Calculated properties

Task: estimate the HSE06 ΔSCF on r2SCAN+rVV10 geometries result for a C atom (in C10H18HfNO; bonded to 3 H and C; one of 2 alike) of the adsorbed product of the step O-Hf(C5H5)(NMe2)2* + iPrOH → O-Hf(C5H5)(NMe2)(OiPr)* + HNMe2 (earlier: HfCp(NMe2)3 binds at O-H and loses NMe2 as HNMe2) on α-cristobalite SiO2 (101) with silanol number α_OH = 4.9 nm⁻² (single silanols) (surface coverage 0.61 nm⁻²) (remark: its lab check passed, but had no case like this; the product may have lower forms).
Answer: core-level C 1s binding energy (from the vacuum level of the adsorbate-free surface, calibrated to one measured line) 290.05 eV